DFT results

| Compound | Symmetry | Case | expt. | Method | Remark | Result |
|---|---|---|---|---|---|---|
| Li₂Pd₃SC₈ | R-3m | - | - | MACE-MPA-0 (machine-learned potential) | doubtful: it relaxed to a cell whose proportions differ from the given one's by over 8% | ΔEf 1.30 eV per atom |
| LaVO₃ | Pm-3m | - | LaVO3 (Pnma): optical gap = 1.0 eV (indirect absorption edge, approximate) | PBE | - | computed band gap 0.00 eV |
| ScNaF₄ | R-3m | +0.8% [0001] uniaxial strain | - | PBE | - | mean ε_trans -0.149 % |
| GaBAsP | R3m | +1.5% uniaxial strain along [1-100] | - | LDA | - | softest optical mode frequency at q = 0 (negative if unstable) 99.89 cm^-1 |